DD-PBE0 predicts that an interstitial O2 molecule in amorphous In-Ga-Zn oxide (In:Ga:Zn = 1:4:1) (at a site beside a void where it rests at charge 0 as a triplet O2 molecule, with O bonded to Zn at 2.44 Å, and O bonded to no metal, Fermi level at the conduction band minimum, against O2 gas) (remark: a learned potential made the glass; not checked against measurements, and a related check on crystals missed; without dispersion; one site in one model) has a formation energy in charge state 0 of 1.63 eV, a formation energy in charge state -1 of 0.50 eV and a formation energy in charge state -2 of -1.26 eV.

r2SCAN meta-GGA gives an In atom (bonded to 5 O; 3.72 Å from the defect) at an O vacancy (charge 0; the missing O was bonded to 1 In and 2 Zn; nearest metals In at 1.7 Å, Zn at 1.7 Å, Zn at 2.6 Å, In at 3.5 Å and In at 3.6 Å) in a-In-Zn-O (cation ratio In:Zn = 5:1) (remark: such values missed their lab check, which had only other elements; a learned potential made the glass) a C_Q (e²qQ/h) of ¹¹⁵In of 224 MHz and an EFG asymmetry parameter η of 0.41.

ωB97X-D3(BJ) predicts that gaseous P(SH)3⁻ (doublet, in loosely held pieces, anion of: tris(sulfanyl)phosphine) has a net atomic charge of phosphorus in the Hirshfeld scheme of -0.18 e and a Hirshfeld ρs(P) of 0.62.

ωB97M-V//ωB97X-D3(BJ) predicts that the gas-phase dissociation HfCp2Br2⁺ → HfCp2Br + Br⁺ (remark: not checked against measurements) has a D(0 K) of 7.22 eV.